Calculated properties

- amorphous In-Ga-Zn oxide (In:Ga:Zn = 2:1:3), O atom (bonded to 1 Ga and 3 Zn; 2.43 Å from the defect) at interstitial H (charge -1; as H on metal; nearest metals Ga at 1.7 Å, Zn at 2.0 Å, Zn at 2.4 Å, Zn at 2.8 Å and Zn at 3.2 Å): r2SCAN (remark: such values missed their lab check; a learned potential made the glass; usually not the lowest form at this charge; the sign means little, as η is near 1) quadrupole coupling C_Q of ¹⁷O 2.74 MHz, field-gradient asymmetry η 0.90
- amorphous-phase TiO2, reaction Ti-O + NH3 → Ti-NH2 + H-O of one molecule with one Ti-O bond, at a typical Ti–O–Ti linkage of 146°, breaking bond 1.82 Å, target Ti bonded to 5 O, leaving O to 2 Ti: r2SCAN on r2SCAN+rVV10 geometries (remark: the same calculation in r2SCAN+rVV10 missed its lab check on reaction energies; a learned potential made the glass; other bonds change too; the search is unsure in glasses with a metal; the attacked bond doesn't fully break) reaction energy (from the free gas and the empty glass, negative if favourable) 1.74 eV
- the gas-phase reaction Sn(vinyl)4 → SnH(vinyl)3 + C2H2: transition-state theory on PBE0-D3(BJ) (remark: not checked against measurements) log10 of the high-pressure rate constant in s⁻¹ (200 °C) -22.5, log10 of the high-pressure rate constant in s⁻¹ (300 °C) -16.2, log10 of the high-pressure rate constant in s⁻¹ (400 °C) -11.7
- zero-bias junction of FE Hf0.5Zr0.5O2(001) (Pca2_1) with Ti-terminated TiN(111) on both sides, 8 cation planes thick, ordered alloy, rock-salt TiN strained to fit the film, abrupt single-domain model, polarization counted from cubic fluorite, with 1 O removed for each outermost cation at its top interface, at the bottom electrode: r2SCAN+rVV10 (remark: this method missed its lab check; a band edge is near the Fermi level in r2SCAN+rVV10, so carriers may spill into the film; includes any change in the interface's bonding) change in the electron barrier on polarization switching (pointing away from the electrode minus toward it) 0.31 eV, change in the electron barrier on polarization switching (pointing away from the electrode minus toward it, scaled to a thick film) 0.37 eV, effective screening length 0.030 Å
- amorphous InGaO_x (In/Ga = 1/1), In atom (bonded to 6 O; 3.83 Å from the defect) at interstitial H (charge -1; as H on metal; nearest metals In at 1.8 Å, Ga at 2.1 Å, In at 2.3 Å, Ga at 3.3 Å and In at 3.4 Å): LAK on r2SCAN geometries (remark: such values missed their lab check, which had only other elements; a learned potential made the glass; usually not the lowest form at this charge) quadrupole coupling C_Q of ¹¹⁵In -261 MHz
- clean Cu(111) surface, reaction SiH(NMe2)3 → Si(NMe2)3* + H* (SiH(NMe2)3 = tris(dimethylamino)silane), lateral cell area: 0.88 nm²: optB88-vdW//r2SCAN+rVV10 (remark: not checked against measurements) reaction energy (from the separated reactants to the adsorbed products, with the surface annealed) -1.04 eV
- transfer of one chlorine atom from adsorbed MoO2(NH2)Cl to the Mo/N-terminated β-Mo2N(001) surface to leave adsorbed MoO2(NH2): harmonic transition-state theory on rev-vdW-DF2 (remark: this method missed its lab check on barriers; the program warned about an electronic state) log10 of the forward rate constant in s⁻¹ (200 °C) 8.4, log10 of the forward rate constant in s⁻¹ (300 °C) 9.2, log10 of the forward rate constant in s⁻¹ (400 °C) 9.8, log10 of the backward rate constant in s⁻¹ (300 °C, per site at unit coverages) 12.3
- gas-phase reaction Mo(CO)5 + SiH3OH → MoH(OSiH3)(CO)5, second reactant: a molecular model of a lone silanol, in its smallest model; surface modeled: silica: PBE0-D3(BJ)//ωB97X-D3(BJ) (remark: not checked against measurements) activation enthalpy at 298 K (from separated reactants, singlet path) 86.9 kJ/mol
- bare Cu2O(111), etch step HCl(g) → Cl (on 1 Cu) + H (on 1 O) (HCl splitting its H-Cl bond, starting over Cu and O), 1.24 nm² cell: r2SCAN+rVV10 (remark: not checked against measurements; the surface is metastable, as it has a lower form) reaction energy (from the separated reactants to the product) -1.85 eV
- sublimation Ga2(C6H14NO)2(Me)4(s) → Ga2(C6H14NO)2(Me)4(g) (C6H14NO has SMILES CNCC(C)(C)C[O-]), P21/c molecular solid, 2 f.u. in each primitive cell, hypothetical packing borrowed from the analogous aluminum compound: r2SCAN-D4//rev-vdW-DF2 (remark: the same calculation in rev-vdW-DF2 missed its lab check on differences between like compounds) static sublimation energy (no vibrations) 127.3 kJ/mol, sublimation enthalpy at 298 K (estimated as the static energy minus 2RT) 122.4 kJ/mol, D4 dispersion part of the static sublimation energy 80.9 kJ/mol
- non-crystalline HfO2 with 6.7 surface OH groups per square nanometer, reaction O-H* + Hf(NMe2)4 → O-Hf(NMe2)3* + HNMe2 (Hf(NMe2)4 = tetrakis(dimethylamido)hafnium), lateral cell area: 1.19 nm²: ωB97M-V//r2SCAN+rVV10 (remark: not checked against measurements; one patch of a glass that a learned potential made) reaction energy (from the separated reactants to the adsorbed products) -3.37 eV, reaction energy (from the separated reactants to the separated products) -2.20 eV, desorption energy of the gaseous product 1.17 eV
- diamond-cubic Ge in Fd-3m, Ru migration by the interstitial mechanism, path: the lowest for long-range travel, charge 0: r2SCAN (remark: this method missed its lab check) migration volume (positive if pressure raises the barrier) 7.8 Å³, slope of the migration barrier with tensile biaxial strain in the (001) plane (minimum over orientations) -70 meV/%, slope of the migration barrier with tensile biaxial strain in the (001) plane (maximum over orientations) -22 meV/%, slope of the migration barrier with tensile strain under uniaxial stress along [110] (minimum over orientations) -47 meV/%, slope of the migration barrier with tensile strain under uniaxial stress along [110] (maximum over orientations) -6 meV/%
- In-Ga-Zn oxide (amorphous, 4:2:3 metal atomic ratio), Ga atom (with a share of the trapped electrons; neighbours O at 1.85, 1.90 and 1.95 Å; nearest metal In at 2.61 Å; 2.29 Å from the defect) at interstitial H (charge -1; as a hydroxyl; nearest metals Zn at 2.3 Å, Ga at 2.3 Å, Zn at 2.6 Å, Zn at 2.7 Å and In at 2.7 Å): LAK ΔSCF on r2SCAN geometries (remark: not checked against measurements; a learned potential made the glass; metals trap two of the electrons, and in HSE06 such forms are almost never as stable as charge +1; without the cell's charged background, about 0.2 eV higher per unit of positive charge) core-level Ga 2p binding-energy shift (relative to its element's mean in the defect-free film) -0.16 eV
- Mg-substituted polar orthorhombic Hf0.5Zr0.5O2 with Mg on 3.12% of cation sites and 1.56% of the O sites vacant to compensate it, (001) layer biaxially strained by -3%, one Zr16Hf15MgO63 quasirandom cell, no configurational averaging: LDA (remark: not checked against measurements) mean static permittivity (at fixed strain) 21.9, static permittivity normal to the film (at fixed strain) 25.1, mean optical permittivity 5.28, static permittivity along the long axis a (at fixed strain) 18.5, static permittivity along b (at fixed strain) 22.2, static permittivity along the polar axis c (at fixed strain) 25.1
- *CHNH2 → *CHNH + *H on the Al/Co-terminated CoAl(110) facet: RPBE//rev-vdW-DF2 activation barrier from the adsorbed reactant 0.84 eV
- IrF6(a) + SiI3(a) → IrF5(a) + SiFI3(a) step at the silicon-terminated (011) plane of IrSi (indexed with b < a < c): optB88-vdW//rev-vdW-DF2 (remark: the same calculation in rev-vdW-DF2 missed its lab check; only an estimate, as no saddle converged) activation barrier from the separately adsorbed reactants 3.27 eV